First-principles data

stannite Cu2ZnSiTe4 [I-42m] by r2SCAN → lattice thermal conductivity along the a axis at 300 K from the Boltzmann transport equation with r2SCAN 9.28 W/(m·K), b-axis lattice thermal conductivity at 300 K from the Boltzmann transport equation with r2SCAN 9.28 W/(m·K), κL along c at 300 K (r2SCAN-BTE) 7.31 W/(m·K), mean free path above which phonons carry half of the heat at 300 K (Boltzmann transport, r²SCAN) 145.5 nm, isotopically pure average lattice thermal conductivity at 300 K (r2SCAN, BTE) 8.85 W/(m·K), τ_4ph⁻¹/τ_tot⁻¹ for heat-carrying modes (r2SCAN-BTE, T = 300 K) 15.2 %
MgBe2Se3 [Cc] by r2SCAN's bands fitted to HSE06's (with spin-orbit coupling) → energy gap Eg of the band structure used, at the HSE06+SOC level 3.41 eV
Cr1 N4 Zn3 [Pmn2_1] by r2SCAN with the gap of HSE06, with independent particles → optical constant k of the film at 365 nm 1.56, n_film(365 nm) 3.02
Ga2 La1 Mg5(103) [Immm] by r2SCAN → E_surf 0.87 J/m²
defect chalcopyrite zinc indium telluride by r2SCAN → minimum frequency of the Γ-point optical and cell-doubling zone-boundary phonons (r2SCAN) 29 cm^-1
inverse spinel magnesium orthostannate(211) [Imma] by r2SCAN+rVV10 → E_surf 1.70 J/m²
Bi4 Sc5 Te1 [I4/m] by r2SCAN+rVV10 → density 7.46 g cm⁻³, ΔE vs. competing phases 8 meV/atom, cohesive energy Ec 4.34 eV per atom, electronic density of states at the Fermi level N(EF) 0.29 per eV per atom
Mn2Sc2O7 [Fd-3m] by r2SCAN → density 4.72 g cm⁻³, ΔE vs. competing phases -25 meV/atom, cohesive energy Ec 6.00 eV per atom
Ag2 Hg1 Se1 Si1 Te3 [P1] by HSE06 → calculated Eg (direct) 1.59 eV
CeNiAl [P-62m] by r2SCAN, harmonic → r2SCAN rms vibrational amplitude of Ni per Cartesian direction at 298 K 0.098 angstrom
Cd2 Mg1 S3 [Cmc2_1], temperature: 300, mass of: Cd, mass: 65.4 by Boltzmann equation in r2SCAN, with Cd's mass set to 65.4 → off-diagonal share of the phonon thermal conductivity at 300 K from r2SCAN Boltzmann transport with one atomic species assigned a different mass 1.44 %, 4-phonon to total scattering rate ratio τ_4ph⁻¹/τ_tot⁻¹ for heat-carrying modes with one element's mass rescaled (phonon BTE, r2SCAN, 300 K) 15.1 %, phonon mean free path at 50% cumulative lattice thermal conductivity at 300 K (BTE, r2SCAN, one element's mass changed) 190.9 nm, a-axis lattice thermal conductivity κ_lat at 300 K with mass substitution on one element (r2SCAN, phonon BTE) 7.67 W/(m·K), phonon thermal conductivity along the b axis at T = 300 K from r²SCAN Boltzmann transport calculations with the mass of one atomic species modified 8.30 W/(m·K), κL along c at 300 K (r2SCAN BTE, mass of one atomic species changed) 8.99 W/(m·K)
Hg1 Mg2 S4 Zn1 [Pmn2_1] by G₀W₀@r2SCAN → calculated difference between the direct and fundamental G0W0 band gaps without excitonic effects 0.00 eV
RbCuZrS3 [Cmcm], no spin by r2SCAN → shear modulus G 28.8 GPa, elastic modulus (E) 70.8 GPa
purple plague (AuAl2) by r2SCAN → formation energy per atom -0.48 eV per atom [experiment: formation enthalpy = -30.2 kcal/mol (298 K)]
Cu5 Ge1 Zn2 [I4/mmm] by r2SCAN → net spin moment 0.00 Bohr magnetons per atom
Hf4RhHg [P4/mmm], (001) surface by r2SCAN → vacuum work function 4.03 eV